Q: What does PET-OMAD-S (machine-learned potential) give for tetragonal Ag5PdSn2 (space group #139) (remark: doubtful: the cell and its end members may not have kept one structure)?
A: The formation energy referenced to the Pm-3m phases of Pd3Sn and Ag3Sn is 14.97 meV atom⁻¹.